Compound; Case; Theory; Remark; Result
Be and Si co-doped wurtzite GaN (12.5% and 12.5% of cation sites, respectively); zero pressure, one Ga36Be6Si6N48 SQS; r2SCAN+rVV10; the same calculation in HSE06 missed its lab check; calculated band gap (counting any defect levels) 2.42 eV
wurtzite Al0.67Sc0.33N doped with O (12.5% of anion sites), charge-compensated by cation vacancies (4.17% of cation sites); zero pressure, one Al30Sc16N42O6 SQS; HSE06 on r2SCAN+rVV10 geometries; this method missed its lab check; calculated band gap (counting any defect levels) 4.50 eV
8-formula-unit perovskite CaTiO3 cell containing 1 N and 1 F in place of O atoms; lowest in energy of the arrangements tried, cell shape and volume relaxed, space group P1; DD-PBE0 on r2SCAN+rVV10 geometries; not checked against measurements; calculated band gap 3.60 eV
rutile TiO2; (001) film clamped to the lattice of IrO2, space group P42/mnm; DD-PBE0 on r2SCAN+rVV10 geometries; not checked against measurements; calculated band gap 3.03 eV
antipolar o-HfO2 (Pbca) with 12.5% Er cation substitution compensated by 3.12% vacancies on the O sublattice; zero pressure, one Hf28Er4O62 SQS; r2SCAN meta-GGA; "not checked against measurements; 4f levels left out"; calculated band gap (counting any defect levels) 4.41 eV
layered hexagonal GaN doped with 8.33 cat% Y, held flat; epitaxial constraint: wurtzite-phase (0001), biaxial strain +1%, single quasirandom configuration, Ga44Y4N48; DFT-LDA; the same calculation in HSE06 missed its lab check; calculated band gap (counting any defect levels) 1.89 eV
P21/c-phase HfO2 doped with aluminum (6.25% of cations), with oxygen vacancies on 1.56% of oxygen sites for charge compensation and on another 3.12% without compensation; zero pressure, one Hf30Al2O61 SQS; DFT-LDA; not checked against measurements; calculated band gap (counting any defect levels) 0.95 eV
wurtzite ZnO with 16.7% Mg on the cation sublattice; zero pressure, one Zn40Mg8O48 SQS; HSE06 hybrid DFT; this method missed its lab check; calculated band gap (counting any defect levels) 2.91 eV